Computed values

EAM (force field) run on Zr6Co7Al16 (space group Fm-3m), -0.5% uniaxial deformation along [001] finished: strain energy = 0.043 meV atom⁻¹, stress along the uniaxial loading direction (positive for tension) = -0.176 GPa
AM05 run on wurtzite aluminium nitride, under biaxial strain of -0.8% in the (0001) plane finished: strain energy = 1.940 meV atom⁻¹, average in-plane stress (tensile positive) = -3.753 GPa
PET-OMat-S (machine-learned potential) run on Ti2NBr (space group P-6m2), -2% biaxial strain in the (0001) plane finished: strain energy = 12.52 meV atom⁻¹, average in-plane stress (tensile positive) = -7.597 GPa
PET-OMAD-S (machine-learned potential) run on B11 TiAg (space group P4/nmm), -0.75% biaxial strain in the (001) plane finished: strain energy = 0.866 meV atom⁻¹, average in-plane stress (tensile positive) = -1.110 GPa
PBEsol0 run on In2Ga4ScAlSe12 (space group P1), under biaxial strain of -1.5% in the (010) plane (remark: doubtful: it includes the strain energy of another functional's geometry) finished: strain energy = 0.797 meV atom⁻¹
WC run on ordered PbTe0.5S0.5 (space group R-3m), +2% uniaxial deformation along [11-20] (remark: doubtful: it includes the strain energy of another functional's geometry) finished: strain energy = 1.475 meV atom⁻¹
MACE-MPA-0 (machine-learned potential) run on VSnSe3S, isolated sheet, strained +0.8% along both in-plane axes finished: strain energy = 0.911 meV atom⁻¹, average in-plane stress σ2D (+ tensile, − compressive) = 0.448 N/m
PET-OMAD-S+D3(BJ) (machine-learned potential) run on ordered AlSe0.5S0.5 (space group P-6m2), biaxially strained by -3.6% in the (0001) plane, cell otherwise fixed finished: strain energy = 25.02 meV atom⁻¹, average in-plane stress (tensile positive) = -5.449 GPa
GGA-PBEsol run on ordered Ge0.5Si2.5N4 (space group Pm), under biaxial strain of -0.8% in the (001) plane finished: strain energy = 1.918 meV atom⁻¹, average in-plane stress (tensile positive) = -3.535 GPa
r²SCAN run on CsRbZrF6 (space group P-3m1), +1.5% uniaxial strain along [1-100], other dimensions held finished: strain energy = 0.107 meV atom⁻¹, stress along the uniaxial loading direction (positive for tension) = 0.658 GPa
LDA run on HfSiO4 (hafnium(IV) silicate) (space group I-4m2), under biaxial strain of +0.75% in the (001) plane finished: strain energy = 1.163 meV atom⁻¹, average in-plane stress (tensile positive) = 2.514 GPa
MACE-MPA-0 (machine-learned potential) run on ordered W0.4Mo0.6N (space group P-6m2), +1.6% uniaxial deformation along [0001] finished: strain energy = 6.159 meV atom⁻¹, stress along the uniaxial loading direction (positive for tension) = 12.45 GPa
PET-OMat-S+D3(BJ) (machine-learned potential) run on CuAlCl4 (space group P2/m), +2.4% uniaxial strain along [100], other dimensions held finished: strain energy = 0.875 meV atom⁻¹, stress along the uniaxial loading direction (positive for tension) = 0.517 GPa
GGA-PBEsol run on ordered Hf0.5Zr0.5Se2 (space group I-4m2), -3% uniaxial deformation along [001] finished: strain energy = 2.997 meV atom⁻¹, stress along the uniaxial loading direction (positive for tension) = -1.278 GPa
GGA-PBE run on GeSiN2O (space group P21), +2.25% biaxial strain in the (100) plane, other dimensions held (remark: doubtful) finished: strain energy = 10.91 meV atom⁻¹
MACE-MPA-0 (machine-learned potential) run on CuPt-ordered InP0.5As0.5, under biaxial strain of +1% in the (0001) plane finished: strain energy = 2.027 meV atom⁻¹, average in-plane stress (tensile positive) = 1.143 GPa